First-principles data

With Stillinger-Weber (force field), we obtain for HgS2Te3Zn4 (space group Cm, no. 8) (-2.25% biaxial strain in the (001) plane, other dimensions held) an energy relative to the unstrained cell of 15.42 meV/atom and a mean in-plane stress, positive in tension of -4.595 GPa.
Calculations on rock-salt NY (-0.75% uniaxial strain along [001]) with DFT (LDA) yield an energy relative to the unstrained cell of 0.845 meV/atom and a uniaxial stress, positive in tension of -2.637 GPa.
With PET-OMAD-S (machine-learned potential), we obtain for O3Sc2 (space group C2/m, no. 12) (+3.6% shear strain between [001] and [010]) an energy relative to the unstrained cell of 3.279 meV/atom and a shear stress of 2.470 GPa.
Calculations on O2Pb (space group I41/amd, no. 141) (+3% biaxial strain in the (100) plane) with MACE-MPA-0 (machine-learned potential) yield an energy relative to the unstrained cell of 12.77 meV/atom and a mean in-plane stress, positive in tension of 3.716 GPa.
Calculations on W3Si2 (space group P4/mbm) (-2% biaxial strain in the (001) plane) with DFT (r2SCAN) (remark: doubtful) yield an energy relative to the unstrained cell of 13.60 meV/atom.
With PBEsol+D3(BJ), we obtain for GeO4Si (space group I41md, no. 109) (+3% biaxial strain in the (001) plane, other dimensions held) an energy relative to the unstrained cell of 23.15 meV/atom and a mean in-plane stress, positive in tension of 13.54 GPa.
Calculations on C4H10N4O2 (space group P21/c, no. 14) (+1.8% shear strain between [010] and [001]) with PET-MAD-S 1.6+D3(BJ) (machine-learned potential) yield an energy relative to the unstrained cell of 0.065 meV/atom and a shear stress of 0.144 GPa.
With DFT (r2SCAN), we obtain for Pb3Se3SnTe (space group Amm2, no. 38) (-3% biaxial strain in the (001) plane, other dimensions held) an energy relative to the unstrained cell of 20.75 meV/atom and a mean in-plane stress, positive in tension of -3.955 GPa.
With PET-OMAD-S (machine-learned potential), we obtain for pyrochlore Bi2Ir2O7 (-0.75% biaxial strain in the (111) plane) an energy relative to the unstrained cell of 1.500 meV/atom and a mean in-plane stress, positive in tension of -2.594 GPa.
Calculations on VCo3 (space group P63/mmc) (-2% biaxial strain in the (10-10) plane) with MACE-MPA-0 (machine-learned potential) yield an energy relative to the unstrained cell of 12.48 meV/atom and a mean in-plane stress, positive in tension of -9.549 GPa.
Calculations on C3Si (space group Pmma) (+3% biaxial strain in the (001) plane) with Tersoff (force field) (remark: doubtful: it relaxed to a cell whose proportions differ from the given one's by over 8%) yield an energy relative to the unstrained cell of 129.0 meV/atom and a mean in-plane stress, positive in tension of 47.13 GPa.
With PET-OMat-S (machine-learned potential), we obtain for Fe4Ni3 (space group I4/mmm, no. 139) (-1.2% uniaxial strain along [001]) an energy relative to the unstrained cell of 0.887 meV/atom and a uniaxial stress, positive in tension of -2.019 GPa.
Calculations on orthorhombic TiNiSi (space group Pnma) (+2.4% shear strain between [010] and [001]) with PET-OMat-S (machine-learned potential) yield an energy relative to the unstrained cell of 2.578 meV/atom and a shear stress of 2.631 GPa.
With PET-OMat-S (machine-learned potential), we obtain for F6NbSr (space group Fm-3m, no. 225) (-3.6% uniaxial strain along [110]) an energy relative to the unstrained cell of 1.716 meV/atom and a uniaxial stress, positive in tension of -0.679 GPa.
Calculations on InPtU (space group P-62m, no. 189) (+1.5% biaxial strain in the (10-10) plane) with SevenNet-l3i5 (machine-learned potential) yield an energy relative to the unstrained cell of 3.365 meV/atom and a mean in-plane stress, positive in tension of 1.598 GPa.
Calculations on AgAuPt6 (space group P4/mmm, no. 123) (-3% biaxial strain in the (001) plane) with r2SCAN-L (remark: doubtful) yield an energy relative to the unstrained cell of 19.16 meV/atom.
With DFT (PBEsol), we obtain for BaF2 (space group P4/nmm, no. 129) (-0.5% uniaxial strain along [110]) an energy relative to the unstrained cell of 0.055 meV/atom and a uniaxial stress, positive in tension of -0.203 GPa.
Calculations on Cl3Si (space group R-3, no. 148) (-0.8% biaxial strain in the (0001) plane) with PET-MAD-S 1.6+D3(BJ) (machine-learned potential) yield an energy relative to the unstrained cell of 0.225 meV/atom and a mean in-plane stress, positive in tension of -0.166 GPa.
Calculations on As2GaIn5Sb4 (space group Cm, no. 8) (+1% biaxial strain in the (010) plane, other dimensions held) with DFT (PBEsol) yield an energy relative to the unstrained cell of 2.098 meV/atom and a mean in-plane stress, positive in tension of 1.080 GPa.
With rSCAN, we obtain for AsNb (space group I41md, no. 109) (+3.38% shear strain between [001] and [110]) an energy relative to the unstrained cell of 5.209 meV/atom and a shear stress of 2.885 GPa.
Calculations on hexagonal Si2W (space group P6222, no. 180) (+1.6% uniaxial strain along [1-100]) with DFT (r2SCAN) yield an energy relative to the unstrained cell of 4.060 meV/atom and a uniaxial stress, positive in tension of 6.012 GPa.
With SG4, we obtain for InSb-I (+1.6% biaxial strain in the (110) plane) an energy relative to the unstrained cell of 4.248 meV/atom and a mean in-plane stress, positive in tension of 1.249 GPa.
With mBEEF, we obtain for Al3As2InSb2 (space group R3m, no. 160) (-1.5% biaxial strain in the (0001) plane) an energy relative to the unstrained cell of 5.269 meV/atom and a mean in-plane stress, positive in tension of -2.025 GPa.
Calculations on CuPd5 (space group Cmmm, no. 65) (+1.5% biaxial strain in the (001) plane, other dimensions held) with DFT (PBEsol) (remark: doubtful: two programs disagree under PBEsol) yield an energy relative to the unstrained cell of 7.735 meV/atom.
Calculations on RhRu (space group P-3m1, no. 164) (+2% uniaxial strain along [11-20]) with MACE-MPA-0 (machine-learned potential) yield an energy relative to the unstrained cell of 7.771 meV/atom and a uniaxial stress, positive in tension of 8.603 GPa.
Calculations on HfZrTiSe6 (space group P312) (+1% biaxial strain in the (0001) plane) with r2SCAN+D3(BJ) yield an energy relative to the unstrained cell of 2.001 meV/atom and a mean in-plane stress, positive in tension of 1.409 GPa.
Calculations on Sc2Ga4AlInO12 (space group C2) (-1% uniaxial strain along [100]) with PET-OMat-S (machine-learned potential) yield an energy relative to the unstrained cell of 0.584 meV/atom and a uniaxial stress, positive in tension of -1.598 GPa.
Calculations on Pd8Sn3Pb (space group Pm) (-3% uniaxial strain along [100]) with PET-OMat-S (machine-learned potential) yield an energy relative to the unstrained cell of 3.276 meV/atom and a uniaxial stress, positive in tension of -2.146 GPa.
Calculations on Ba2SrAl2SnO9 (space group P-3m1) (+2.25% biaxial strain in the (0001) plane, other dimensions held) with PET-OMat-S (machine-learned potential) yield an energy relative to the unstrained cell of 12.90 meV/atom and a mean in-plane stress, positive in tension of 6.772 GPa.
Calculations on Co2Pt2Cu3 (space group C2/m) (-0.75% biaxial strain in the (001) plane) with MACE-MPA-0 (machine-learned potential) yield an energy relative to the unstrained cell of 1.306 meV/atom and a mean in-plane stress, positive in tension of -2.138 GPa.
With PET-OMat-S (machine-learned potential), we obtain for PuRu (space group Pm-3m, no. 221) (+0.8% uniaxial strain along [110]) an energy relative to the unstrained cell of 0.193 meV/atom and a uniaxial stress, positive in tension of 0.429 GPa.
With MACE-MPA-0 (machine-learned potential), we obtain for AlInO7Zn4 (space group P63/mmc, no. 194) (-1.6% uniaxial strain along [1-100]) an energy relative to the unstrained cell of 1.327 meV/atom and a uniaxial stress, positive in tension of -2.198 GPa.